formula  symmetry  system  theory  remark  result
HfTa2Zr3N6  P-6m2, hexagonal  using the HfTa2Nb3N6 cell parameters  DFT-PBEsol  -  ρ(300 K) 25.4 μΩ-cm
GeSi3  Cc, monoclinic  -  GFN1-xTB (tight binding)  -  V/N 20.8 Å³ per atom
AgHg2GaS4  I-42m, tetragonal  -  hybrid DFT (HSE06)  -  V/N 23.8 Å³ per atom
ZrTiPd  P4/nmm, tetragonal  under biaxial strain of -0.8% in the (001) plane  DFT (r2SCAN)  -  perpendicular strain ε⊥ along the (001) normal 1.325 %
Ta2TiW3  Cmmm, orthorhombic  -  DFT (r2SCAN)  -  density ρ 16.09 g/cm^3; average distance from each atom to its closest neighbor 2.762 Å; unit-cell parameter a 3.206 Å; b-axis lattice constant 4.564 Å; lattice constant c 13.56 Å; ⟨dNN⟩ (Ti site, 8-fold coordination) 2.763 Å
SbAl2B2As5  R3m, rhombohedral  -  hybrid DFT (HSE06)  -  average DOS within approximately ±0.2 eV of the Fermi level 0.326 states/eV per atom
TiV2Si2C5  P3m1  -  hybrid DFT (HSE06)  -  calculated band-gap energy 0.00 eV
Cd3HgS2Se2  P3m1  -  EV93  -  reciprocal of the direction-averaged inverse hole effective mass 0.274 m₀
PbCd5Se6  C2/m  on the lattice of PbSn5Se6  SevenNet-l3i5 (machine-learned potential)  doubtful: a control may not isolate what it is meant to, or may not be quite as described  wavenumber of the lowest-lying optical phonon at the Brillouin zone centre (negative if imaginary) -59.23 1/cm
FrCuO2  Cmcm, orthorhombic  -  DFT-PBEsol  doubtful  reciprocal of the direction-averaged inverse hole effective mass 2.949 m₀
FrTl2NbSe2S2  Fmm2, orthorhombic  -  mBEEF  -  electron effective mass m* 0.85 m₀
ω-zirconium  -  -  DFT (LDA)  -  average DOS within approximately ±0.2 eV of the Fermi level 0.982 states/eV per atom; mean carrier speed at the Fermi energy 3.398 10⁵ m/s
Ba2ScO3Cl  P4/nmm, tetragonal  -  DFT (r2SCAN)  -  static k value 16.2
BeCu2SnTe4  I-4, tetragonal  uniaxial [100] strain of -0.8%  MACE-MPA-0 (machine-learned potential)  without LO-TO splitting  highest phonon wavenumber at q = 0 (without LO–TO splitting) 438 1/cm
Hg2Zn4S3Se3  P3m1  -1% uniaxial strain along [0001]  DFT (LDA)  -  strain energy 0.732 meV atom⁻¹; tension-positive uniaxial stress -0.993 GPa
Sn3S5Te  P31m, trigonal  -  PBE0  -  calculated lowest direct band-gap energy E_dir 2.526 eV
Co2Ni3Ag  P4/mmm, tetragonal  under biaxial strain of +1.5% in the (001) plane  EAM (force field)  -  wavenumber of the lowest-lying optical phonon at the Brillouin zone centre (negative if imaginary) 75.45 1/cm
Tl2HSCl  P4mm  -  DFT (r2SCAN)  -  electron effective mass m* 0.29 m₀
Ga2AlPAs2  P3m1  -  hybrid DFT (HSE06)  doubtful  electron effective mass m* 0.35 m₀
Li2Te  P4/nmm  -  DD-RSH-CAM  -  calculated band-gap energy 3.04 eV
monoclinic zirconium molybdate  C2/c, monoclinic  uniaxial [100] strain of -1%  DFT-PBEsol  -  static k value 13.6
Al2S2Te  I41md, tetragonal  -  DFT (LDA)  -  electron effective mass m* 0.34 m₀
CaSnTe2  P4/mmm, tetragonal  -  HLE16  -  reciprocal of the direction-averaged inverse hole effective mass 0.096 m₀
CuAg3In2  P1, triclinic  -  r2SCAN+rVV10  -  ΔHf 0.01 eV atom⁻¹